DFT results

- a-Al2O3/a-InGaZnO4 stack, O atom (bonded to 3 Al at 1.77 to 2.00 Å; 2.2 Å from the defect's centre; 5.4 Å into the amorphous Al2O3 from the other interface) at an O vacancy (charge +2; 5.1 Å into the amorphous Al2O3 from the interface) in a stack: r2SCAN ΔSCF on HSE06 geometries (remark: atoms' shifts narrowly missed their lab check; one small model of the interface; includes a wider rearrangement of the stack) O 1s chemical shift relative to the same atom in the absence of the defect 1.04 eV
- α-quartz SiO2(10-10) at 7.6 vicinal silanol groups/nm², etch step (*O)3Si(OH) + H2O(g) → (*O)2Si(OH)2 + *OH (H2O breaking the Si-O back bond), cell area 1.31 nm²: r2SCAN+rVV10 (remark: not checked against measurements) ΔE_ads prior to reaction (< 0 when bound) -0.66 eV, energy of reaction (infinitely separated reactants to product) 0.03 eV, E(product) − E(separated reactants) at the best site found -0.13 eV
- AlN (space group P63mc), Cd on Al's site at the threading screw (c-type) dislocation, Burgers vector [0001], line along [0001], lowest core structure found, one defect per 10.0 Å of line: r2SCAN (remark: this method missed its lab check in Si) defect–dislocation binding energy for q = -1, positive for attraction 2.84 eV, defect–dislocation binding energy for q = 0, positive for attraction 3.80 eV
- amorphous oxide of Ga and Zn in the atomic ratio 1:5, O atom (bonded to 4 Zn at 1.95 to 2.08 Å), defect-free, melt-quenched sample 3: r2SCAN (remark: such values missed their lab check; a learned potential made the glass) ¹⁷O QCC (C_Q) 1.72 MHz, ηQ 0.39
- Ti5Si3 (space group P63/mcm), Br trapped at a vacancy of Ti, the lowest of the inequivalent Ti sites: r2SCAN (remark: not checked against measurements; includes the vacancy's move to another kind of site) log10 of the vacancy concentration per host atom required to trap 50% of the Br at 100 °C -6.7, log10 of the vacancy concentration per host atom required to trap 50% of the Br at 400 °C -4.4, log10 of the vacancy concentration per host atom required to trap 50% of the Br at 800 °C -3.4
- Si0.5Ge0.5(100)-(2×1):H (one H per dimer atom), etch step (*Ge)GeH3 + *Ge-H → *Ge + *Ge + GeH4(g) (GeH4 leaving, with a neighbour's H; once the site has reacted with 2 H2), cell area 1.22 nm²: HSE06-D3(BJ)//r2SCAN+rVV10 (remark: its k-points omit Γ, so the gap may be too wide; may include the relief of strain in an etched pit; one random arrangement of the alloy) calculated thin-slab E_gap incl. surface states after reaction and desorption of any volatile product 0.98 eV, highest occupied energy level of the slab relative to vacuum after the reaction step and removal of any gaseous product -5.34 eV, vacuum-referenced energy of the slab's lowest unoccupied state after reaction and desorption of any volatile product -4.36 eV
- palladium silicide (Pd2Si) (space group P-62m, #189), Fe2P-type, (01-10)[0001] shear, other stress components relaxed: r2SCAN (remark: past the first instability in r2SCAN) Cauchy shear stress at 18.4% shear strain 10.5 GPa, Cauchy shear stress at 19.2% shear strain 7.93 GPa, Cauchy shear stress at 21% shear strain 4.62 GPa
- sixfold-coordinated site on the α-AlF3 (01-12) surface, ligand transfer F* + AlCl(CH3)2 → Cl* + AlF(CH3)2, which hands Cl to a top Al atom (originally bonded to 6 F; already with 1 Cl in place of as many F), 1.92 nm² supercell: HSE06-D3(BJ)//r2SCAN+rVV10 (remark: not checked against measurements) ΔE_ads before reaction (negative if bound) -2.16 eV